First-principles data

## Sn-O bond-breaking step in wet etching of a tin-oxo resist by aqueous HCl (cluster model Sn(OH)3-OSn(OH)2CH3), 3 further explicit waters, etchant at 1 mol/L, its parts already together, a path on which the metal first binds the new group
r2SCAN-D4/SMD//B3LYP-D4 results
remark: this method missed its lab check; includes the metal's uptake of water; the metal may hold too few waters; forms with a further bridge, which can be much lower, were left out
reactant-complex free energy at 25 °C, referenced to the free reactants: -76.4 kJ mol⁻¹
activation free energy from the separated reactants to the first transition state (Sn–Cl bond formation) at 25 °C: -45.7 kJ mol⁻¹

## wet-etch step in which aqueous HF2⁻ and NH4⁺ together break the Ge-Si bond of the SiGe model GeH2(OH)-SiH3, 3 further explicit waters, etchant at 1 mol/L, its parts already together, direct path with no adduct
LC-ωPBE-D3(BJ)/SMD//B3LYP-D4 results
remark: this method missed its lab check
reactant-complex free energy at 25 °C, referenced to the free reactants: 21.7 kJ mol⁻¹
ΔG‡ relative to separated reactants (Ge-F forming, Ge-Si breaking, H transfer, 25 °C): 162.8 kJ mol⁻¹
product-complex free energy at 25 °C, referenced to the free reactants: -6.8 kJ mol⁻¹

## the aqueous cleavage of the Ge-Si bond of GeH(SiH3)2-SiH3 (a cluster model of SiGe) by NH2O⁻, 3 further explicit waters, etchant at 1 mol/L, direct path with no adduct
r2SCAN-D4/SMD//B3LYP-D4 results
remark: this method missed its lab check
reactant-complex free energy at 25 °C, referenced to the free reactants: 28.8 kJ mol⁻¹
relative free energy of the post-cleavage intermediate carrying a new group on its center (25 °C, sum of isolated reactants set to zero): 124.8 kJ mol⁻¹
Gibbs free energy of TS2 (Ge–O bond formation with H transfer) relative to the separated reactants at 25 °C: 130.4 kJ mol⁻¹
product-complex free energy at 25 °C, referenced to the free reactants: 44.7 kJ mol⁻¹

## breaking of the Ga-As bond in a cluster model of GaAs, Ga(OH)2(H2O)-AsH2, on reaction with HF in the aqueous phase, no further explicit waters, etchant at 1 mol/L, a path on which the metal first binds the new group
PBE0-D3(BJ)/SMD//B3LYP-D4 results
remark: this method missed its lab check; includes the metal's uptake of water; the metal may hold too few waters
reactant-complex free energy at 25 °C, referenced to the free reactants: -16.7 kJ mol⁻¹
Gibbs free energy of the first transition state (Ga–F formation, Ga–O cleavage and H transfer) relative to the separated reactants at 25 °C: 21.1 kJ mol⁻¹
ΔG(INT1) at 25 °C relative to separated reactants (scissile bond intact, incoming non-water ligand coordinated to the metal): -41.2 kJ mol⁻¹
Gibbs energy ΔG at 25 °C of transition state 2 (2 hydrogen transfers) referenced to infinitely separated reactants: 36.4 kJ mol⁻¹
relative free energy of the bond-intact second intermediate bearing a new non-aqua ligand on the metal (25 °C, sum of isolated reactants set to zero): -15.6 kJ mol⁻¹
product-complex free energy at 25 °C, referenced to the free reactants: -13.7 kJ mol⁻¹

## Ge–O bond scission in Ge(OH)3-OGe(OH)3, a molecular model of GeO2, via acidic hydrolysis with H3O⁺ in water, 4 further explicit waters, etchant at 1 mol/L, associative path
ωB97M-V/SMD//B3LYP-D4 results
remark: this method missed its lab check; probably too high, as the hydronium must stay beside the bond
reactant-complex free energy at 25 °C, referenced to the free reactants: 18.4 kJ mol⁻¹
activation free energy from the separated reactants to the first transition state (Ge–O bond formation) at 25 °C: 38.5 kJ mol⁻¹
G(first intermediate, adduct) − G(separated reactants) at 25 °C: 34.7 kJ mol⁻¹
Gibbs free energy of the second intermediate (adduct) relative to the separated reactants at 25 °C: 37.8 kJ mol⁻¹
Gibbs energy ΔG at 25 °C of the third intermediate (an adduct) referenced to infinitely separated reactants: 42.6 kJ mol⁻¹
ΔG(TS4) vs. separated reactants (Ge–O cleavage, 25 °C): 44.0 kJ mol⁻¹

## acid-mediated (H3O⁺) hydrolytic scission of the Si–O bond in aqueous SiF3-OZr(OH)3 (a molecular model of zirconium silicate), 3 further explicit waters, etchant at 1 mol/L, associative path
r2SCAN-D4/SMD//B3LYP-D4 results
remark: this method missed its lab check; includes the metal's uptake of water; the metal may hold too few waters; forms with a further bridge, which can be much lower, were left out
reactant-complex free energy at 25 °C, referenced to the free reactants: -48.0 kJ mol⁻¹
Gibbs energy of activation for TS1 measured from the separated reactants (Si-O formation and H transfer, 25 °C): -12.7 kJ mol⁻¹
G(first intermediate, adduct) − G(separated reactants) at 25 °C: -39.7 kJ mol⁻¹
free energy of the hydrogen-transfer transition state TS2 with respect to the isolated reactants at 25 °C: 1.2 kJ mol⁻¹
Gibbs free energy of the second intermediate (adduct) relative to the separated reactants at 25 °C: -23.9 kJ mol⁻¹
relative Gibbs energy of TS3 (Si-O scission, 25 °C, separated reactants = 0): -4.9 kJ mol⁻¹

## the aqueous cleavage of the In-O bond of In(OH)2(H2O)-OZn(OH)(H2O)2 (a cluster model of an oxide of In, Ga, Zn or Sn, such as IGZO or ITO) by H2O2 (keeping its O-O bond), 3 further explicit waters, etchant at 1 mol/L, a path on which the metal first binds the new group
r2SCAN-D4/SMD//B3LYP-D4 results
remark: this method missed its lab check; includes the metal's uptake of water; the metal may hold too few waters; forms with a further bridge, which can be much lower, were left out
reactant-complex free energy at 25 °C, referenced to the free reactants: -30.1 kJ mol⁻¹
activation free energy from the separated reactants to the first transition state (In–O bond formation) at 25 °C: -14.5 kJ mol⁻¹
ΔG(INT1) at 25 °C relative to separated reactants (scissile bond intact, incoming non-water ligand coordinated to the metal): -27.7 kJ mol⁻¹
relative free energy of the bond-intact second intermediate bearing a new non-aqua ligand on the metal (25 °C, sum of isolated reactants set to zero): -30.4 kJ mol⁻¹
relative Gibbs energy of TS3 (In-O scission, 25 °C, separated reactants = 0): -0.2 kJ mol⁻¹
product-complex free energy at 25 °C, referenced to the free reactants: -20.5 kJ mol⁻¹

## H2O2/HCl oxidation of the Si-H bond in the SiGe cluster model SiH2(GeH3)-H, in water, 3 further explicit waters, etchant at 1 mol/L, its parts already together, one-step oxidation
r2SCAN-D4/SMD//B3LYP-D4 results
remark: this method missed its lab check
reactant-complex free energy at 25 °C, referenced to the free reactants: 30.4 kJ mol⁻¹
free-energy barrier relative to infinitely separated reactants, Si-O forms, H-O forms, Si-H breaks, O-O breaks, H transfer, 25 °C: 86.1 kJ mol⁻¹
product-complex free energy at 25 °C, referenced to the free reactants: -402.3 kJ mol⁻¹

## water-induced Ge–O bond scission in aqueous Ge(OH)3-OGe(OH)3 (a molecular model of GeO2), 2 further explicit waters, in pure water, associative path
r2SCAN-D4/SMD//B3LYP-D4 results
remark: this method missed its lab check
reactant-complex free energy at 25 °C, referenced to the free reactants: -3.4 kJ mol⁻¹
activation free energy from the separated reactants to the first transition state (Ge–O bond formation) at 25 °C: 24.0 kJ mol⁻¹
G(first intermediate, adduct) − G(separated reactants) at 25 °C: 15.0 kJ mol⁻¹
Gibbs free energy of the second intermediate (adduct) relative to the separated reactants at 25 °C: 41.0 kJ mol⁻¹
product-complex free energy at 25 °C, referenced to the free reactants: 1.5 kJ mol⁻¹

## low-k OSG hydrolysis in water with H3PO4 assisting (cluster Si(CH3)3-OH, Si-O bond broken), 3 further explicit waters, etchant at 1 mol/L, associative path
ωB97M-V/SMD//B3LYP-D4 results
remark: this method missed its lab check
reactant-complex free energy at 25 °C, referenced to the free reactants: 24.8 kJ mol⁻¹
Gibbs energy of activation for TS1 measured from the separated reactants (Si-O formation and H transfer, 25 °C): 76.7 kJ mol⁻¹
ΔG(separated reactants → intermediate adduct) at 25 °C: 76.6 kJ mol⁻¹
product-complex free energy at 25 °C, referenced to the free reactants: 12.3 kJ mol⁻¹

## Si–N bond cleavage by aqueous OH⁻ in the silicon nitride cluster model Si(NH2)2F-NHSiH3, 6 further explicit waters, etchant at 1 mol/L, associative path
ωB97M-V/C-PCM//B3LYP-D4 results
remark: this method missed its lab check
reactant-complex free energy at 25 °C, referenced to the free reactants: 29.1 kJ mol⁻¹
Gibbs energy of activation for TS1 measured from the separated reactants (Si-O formation and H transfer, 25 °C): 47.1 kJ mol⁻¹
G(first intermediate, adduct) − G(separated reactants) at 25 °C: -11.2 kJ mol⁻¹
free energy of the hydrogen-transfer transition state TS2 with respect to the isolated reactants at 25 °C: 29.3 kJ mol⁻¹
Gibbs free energy of the second intermediate (adduct) relative to the separated reactants at 25 °C: 30.6 kJ mol⁻¹
product-complex free energy at 25 °C, referenced to the free reactants: -36.8 kJ mol⁻¹

## Al–P bond cleavage in AlCl2(H2O)-PH2 (a cluster model of AlP) by OH⁻ in aqueous solution, 3 further explicit waters, etchant at 1 mol/L, hydrolysis
ωB97M-V/C-PCM//B3LYP-D4 results
remark: this method missed its lab check; includes the metal's uptake of water; the metal may hold too few waters
reactant-complex free energy at 25 °C, referenced to the free reactants: -99.1 kJ mol⁻¹
TS ΔG relative to infinitely separated reactants, Al-P cleavage and H transfer, 25 °C: -58.4 kJ mol⁻¹
product-complex free energy at 25 °C, referenced to the free reactants: -179.6 kJ mol⁻¹

## Si-C bond rupture in the SiF3-CH2OH model cluster by F⁻(aq), representing a pristine or plasma-processed low-k film, 3 further explicit waters, etchant at 1 mol/L, associative path
LC-ωPBE-D3(BJ)/SMD//B3LYP-D4 results
remark: this method missed its lab check
reactant-complex free energy at 25 °C, referenced to the free reactants: 32.7 kJ mol⁻¹
G(first intermediate, adduct) − G(separated reactants) at 25 °C: -23.1 kJ mol⁻¹
Gibbs free energy of TS2 (Si–O bond formation) relative to the separated reactants at 25 °C: 2.3 kJ mol⁻¹
Gibbs free energy of the second intermediate (adduct) relative to the separated reactants at 25 °C: -3.2 kJ mol⁻¹
free-energy level of the third transition state relative to the separated reactants, Si-C bond scission with H transfer, 25 °C: 100.6 kJ mol⁻¹
product-complex free energy at 25 °C, referenced to the free reactants: -127.1 kJ mol⁻¹

## SiH(OH)2-GeH3 + H2SO5 reaction in water (Si–Ge bond oxidation, cluster model of SiGe), 3 further explicit waters, etchant at 1 mol/L, its parts already together, multistep oxidation
ωB97M-V/C-PCM//B3LYP-D4 results
remark: this method missed its lab check
reactant-complex free energy at 25 °C, referenced to the free reactants: 13.3 kJ mol⁻¹
Gibbs free energy of the first transition state (Si-O bond formation and 2 H transfers) relative to the separated reactants at 25 °C: 48.0 kJ mol⁻¹
G(first intermediate, adduct) − G(separated reactants) at 25 °C: 54.3 kJ mol⁻¹
Gibbs free energy of the second intermediate (adduct) relative to the separated reactants at 25 °C: 42.0 kJ mol⁻¹
free-energy level of the third transition state relative to the separated reactants, Ge-O bond making with Si-Ge and O-O scission and H transfer, 25 °C: 85.7 kJ mol⁻¹
product-complex free energy at 25 °C, referenced to the free reactants: -468.7 kJ mol⁻¹

## the aqueous oxidation of the Si-H bond of SiF3-H by H2O2 with HF, 3 further explicit waters, etchant at 1 mol/L, its parts already together, multistep oxidation
r2SCAN-D4/SMD//B3LYP-D4 results
remark: this method missed its lab check
reactant-complex free energy at 25 °C, referenced to the free reactants: 22.8 kJ mol⁻¹
Gibbs energy of activation for TS1 measured from the separated reactants (Si-O formation and H transfer, 25 °C): 31.8 kJ mol⁻¹
ΔG(separated reactants → intermediate adduct) at 25 °C: 15.6 kJ mol⁻¹
TS2 free energy at 25 °C referenced to infinitely separated reactants (H-O bond making, Si-H and O-O bond breaking): 30.0 kJ mol⁻¹
product-complex free energy at 25 °C, referenced to the free reactants: -477.3 kJ mol⁻¹

## Sn(OH)3–OSn(OH)3 + H2O (aqueous Sn–O cleavage assisted by NH3, SnO2 cluster model), 3 further explicit waters, etchant at 1 mol/L, hydrolysis
LC-ωPBE-D3(BJ)/SMD//B3LYP-D4 results
remark: this method missed its lab check; includes the metal's uptake of water; the metal may hold too few waters; forms with a further bridge, which can be much lower, were left out
reactant-complex free energy at 25 °C, referenced to the free reactants: -125.0 kJ mol⁻¹
relative Gibbs free energy of the Sn–O cleavage TS at 25 °C (separated reactants = 0): -77.1 kJ mol⁻¹
product-complex free energy at 25 °C, referenced to the free reactants: -82.0 kJ mol⁻¹

## reaction Si(CH3)(NH2)2-NHSiH3 + HF + HCl (aq, Si-N cleavage, SiCN cluster model), 3 further explicit waters, etchant at 1 mol/L, its parts already together, associative path
PBE0-D3(BJ)/SMD//B3LYP-D4 results
remark: this method missed its lab check
reactant-complex free energy at 25 °C, referenced to the free reactants: -43.9 kJ mol⁻¹
activation free energy from the separated reactants to the first transition state (Si–F bond formation) at 25 °C: -21.7 kJ mol⁻¹
G(first intermediate, adduct) − G(separated reactants) at 25 °C: -99.3 kJ mol⁻¹
Gibbs free energy of the second intermediate (adduct) relative to the separated reactants at 25 °C: -51.0 kJ mol⁻¹
Gibbs energy ΔG at 25 °C of the third intermediate (an adduct) referenced to infinitely separated reactants: -79.6 kJ mol⁻¹
product-complex free energy at 25 °C, referenced to the free reactants: -132.1 kJ mol⁻¹

## breaking of the Al-P bond in a cluster model of AlP, Al(OH)2(H2O)-PH2, on reaction with HBr in the aqueous phase, 3 further explicit waters, etchant at 1 mol/L, its parts already together, a path on which the metal first binds the new group
LC-ωPBE-D3(BJ)/SMD//B3LYP-D4 results
remark: this method missed its lab check; includes the metal's uptake of water; the metal may hold too few waters
reactant-complex free energy at 25 °C, referenced to the free reactants: -20.1 kJ mol⁻¹
ΔG(TS1) vs. separated reactants (H transfer, 25 °C): 10.4 kJ mol⁻¹
Gibbs energy of I1 relative to the free reactants, with the bond whole and no new non-water group on the metal, at 25 °C: -79.9 kJ mol⁻¹
Gibbs free energy of TS2 (Al–Br bond formation) relative to the separated reactants at 25 °C: -42.7 kJ mol⁻¹
relative free energy of the bond-intact second intermediate bearing a new non-aqua ligand on the metal (25 °C, sum of isolated reactants set to zero): -62.5 kJ mol⁻¹
product-complex free energy at 25 °C, referenced to the free reactants: -86.0 kJ mol⁻¹

## HF-induced Ge-Ge bond breaking in Ge(GeH3)(OH)2-GeH3 (a germanium cluster model) in water, no further explicit waters, etchant at 1 mol/L, direct path with no adduct
ωB97M-V/SMD//B3LYP-D4 results
remark: this method missed its lab check
reactant-complex free energy at 25 °C, referenced to the free reactants: -3.5 kJ mol⁻¹
ΔG(TS) relative to separated reactants (Ge–F formation, Ge–Ge scission, H transfer, 25 °C): 175.9 kJ mol⁻¹
product-complex free energy at 25 °C, referenced to the free reactants: -32.7 kJ mol⁻¹

## aqueous-phase reaction of F⁻ with Ge(GeH3)(SiH3)2-H (SiGe cluster model) that breaks the Ge-H bond, 3 further explicit waters, etchant at 1 mol/L, direct path with no adduct
PBE0-D3(BJ)/SMD//B3LYP-D4 results
remark: this method missed its lab check
reactant-complex free energy at 25 °C, referenced to the free reactants: 34.2 kJ mol⁻¹
relative Gibbs free energy of the TS for Ge–F formation, Ge–H cleavage and H transfer at 25 °C (separated reactants = 0): 181.2 kJ mol⁻¹
product-complex free energy at 25 °C, referenced to the free reactants: 70.2 kJ mol⁻¹

## aqueous cleavage of the Ge-F bond of Ge(OH)3-F by F⁻, 3 further explicit waters, etchant at 1 mol/L, associative path
DLPNO-CCSD(T)/CBS//B3LYP-D4 plus ωB97M-V/SMD solvation results
remark: this method missed its lab check
reactant-complex free energy at 25 °C, referenced to the free reactants: 11.1 kJ mol⁻¹
activation free energy from the separated reactants to the first transition state (Ge–F bond formation) at 25 °C: 25.7 kJ mol⁻¹
ΔG(separated reactants → intermediate adduct) at 25 °C: -8.5 kJ mol⁻¹
G(TS2) − G(separated reactants) for the Ge–F bond-breaking step at 25 °C: 22.2 kJ mol⁻¹
product-complex free energy at 25 °C, referenced to the free reactants: 11.9 kJ mol⁻¹

## Si–N bond cleavage by F⁻ in the silicon nitride cluster model SiF3-NHSiH3 in aqueous solution, 2 further explicit waters, etchant at 1 mol/L, associative path
DLPNO-CCSD(T)/CBS//B3LYP-D4 plus ωB97M-V/SMD solvation results
remark: this method missed its lab check
reactant-complex free energy at 25 °C, referenced to the free reactants: 15.0 kJ mol⁻¹
activation free energy from the separated reactants to the first transition state (Si–F bond formation) at 25 °C: 16.8 kJ mol⁻¹
G(first intermediate, adduct) − G(separated reactants) at 25 °C: -48.5 kJ mol⁻¹
Gibbs free energy of the second intermediate (adduct) relative to the separated reactants at 25 °C: -4.0 kJ mol⁻¹
Gibbs energy ΔG of transition state 3 (involving 2 hydrogen transfers) at 25 °C referenced to the reactants at infinite separation: 13.1 kJ mol⁻¹
Gibbs energy ΔG at 25 °C of the third intermediate (an adduct) referenced to infinitely separated reactants: -60.7 kJ mol⁻¹

## Si–Ge bond cleavage in SiH2(GeH3)-GeH3 (a cluster model of SiGe) by HF2⁻ in aqueous solution, 2 further explicit waters, etchant at 1 mol/L, associative path
PBE0-D3(BJ)/SMD//B3LYP-D4 results
remark: this method missed its lab check
reactant-complex free energy at 25 °C, referenced to the free reactants: 29.1 kJ mol⁻¹
activation free energy from the separated reactants to the first transition state (Si–F bond formation) at 25 °C: 63.4 kJ mol⁻¹
G(first intermediate, adduct) − G(separated reactants) at 25 °C: 57.6 kJ mol⁻¹
Gibbs energy of the 2nd intermediate with respect to the infinitely separated reactants at 25 °C (bond ruptured, new group attached to the centre): 89.0 kJ mol⁻¹
G(TS3) − G(separated reactants) at 25 °C for forming the Si–F bond with 2 H transfers: 93.2 kJ mol⁻¹
product-complex free energy at 25 °C, referenced to the free reactants: -29.4 kJ mol⁻¹

## Si(NH2)3–NHBH2 + H2O (aqueous Si–N cleavage assisted by H3PO4, SiBN cluster model), 3 further explicit waters, etchant at 1 mol/L, associative path
r2SCAN-D4/SMD//B3LYP-D4 results
remark: this method missed its lab check
reactant-complex free energy at 25 °C, referenced to the free reactants: -17.0 kJ mol⁻¹
activation free energy from the separated reactants to the first transition state (Si–O bond formation) at 25 °C: 2.0 kJ mol⁻¹
G(first intermediate, adduct) − G(separated reactants) at 25 °C: -29.1 kJ mol⁻¹
Gibbs energy ΔG at 25 °C of transition state 2 (2 hydrogen transfers) referenced to infinitely separated reactants: -29.6 kJ mol⁻¹
Gibbs free energy of the second intermediate (adduct) relative to the separated reactants at 25 °C: -75.7 kJ mol⁻¹
Gibbs energy ΔG at 25 °C of the third intermediate (an adduct) referenced to infinitely separated reactants: -63.5 kJ mol⁻¹